With PBEsol+DMFT, we obtain for the RbCuFCl2 (100) surface (space group I4/mcm) (7.3 Å film) a largest long-lived d-shell local moment in the paramagnetic state of 0.887 Bohr magnetons and a largest instantaneous d-electron local moment of 0.950 Bohr magnetons. With PBEsol+DMFT, we obtain for the (111) surface of Ni6Zn2C (space group Fm-3m) (8.3 Å film) a largest long-lived d-shell local moment in the paramagnetic state of 0.084 Bohr magnetons, a largest instantaneous d-electron local moment of 1.004 Bohr magnetons and a quasiparticle mass enhancement factor m*/m_b of 1.351. With PBEsol+DMFT, we obtain for Rb2NiCl5 (space group I4mm) a largest long-lived d-shell local moment in the paramagnetic state of 1.028 Bohr magnetons and a largest instantaneous d-electron local moment of 1.387 Bohr magnetons. With PBEsol+DMFT, we obtain for the CoPd3 (11-20) surface (space group R-3m) (4.0 Å film) a largest long-lived d-shell local moment in the paramagnetic state of 1.896 Bohr magnetons and a largest instantaneous d-electron local moment of 2.037 Bohr magnetons. Calculations on the point defect Mo_Zn in zincite (zinc monoxide) (1 in 18) with PBEsol+DMFT yield a largest long-lived d-shell local moment in the paramagnetic state of 1.859 Bohr magnetons and a largest instantaneous d-electron local moment of 2.163 Bohr magnetons. Calculations on the Zr2Nb (001) surface (space group P4/nmm) (11.3 Å film) with PBEsol+DMFT yield a largest long-lived d-shell local moment in the paramagnetic state of 0.132 Bohr magnetons, a largest instantaneous d-electron local moment of 1.752 Bohr magnetons and a quasiparticle mass enhancement factor m*/m_b of 1.040. With PBEsol+DMFT, we obtain for Ca2CuF8 (space group C2/m) a largest long-lived d-shell local moment in the paramagnetic state of 0.857 Bohr magnetons, a largest instantaneous d-electron local moment of 1.279 Bohr magnetons and a quasiparticle mass enhancement factor m*/m_b of 3.309. With PBEsol+DMFT, we obtain for the point defect P_N in CaCo2B2N (space group I4/mmm) (1 in 5) a largest long-lived d-shell local moment in the paramagnetic state of 0.374 Bohr magnetons and a largest instantaneous d-electron local moment of 1.433 Bohr magnetons.